Calculated properties

- WMoSi4, (100) film, about 8 Å thick ({001} on the underlying tetragonal axes), with As for the outermost Si: PBE vacuum work function 4.75 eV
- WTi (1 0 0) surface (space group Cmmm), 6.3 Å film: PBEsol vacuum work function 3.88 eV
- InSb, slab model of the (110) surface, about 9 Å thick, with N for the outermost Sb: PBE+D3(BJ) vacuum work function 4.62 eV
- CuPtCo2 (1 1 0) surface (space group Pmmm), 8.4 Å film: PBEsol vacuum work function 5.25 eV
- L11 CuNi (10-10) surface (space group R-3m), 5.0 Å film: PBEsol vacuum work function 4.83 eV
- Mn2BaP2 (1 0 1) surface (space group I4/mmm), 3.6 Å film: r2SCAN vacuum work function 3.69 eV
- FeS (space group P4/nmm), isolated sheet, 5 layers: PBE+D3(BJ) (remark: doubtful) vacuum work function 4.83 eV
- PdPtSi (1 0 0) surface (space group C2/m), 6.5 Å film: PBEsol vacuum work function 4.72 eV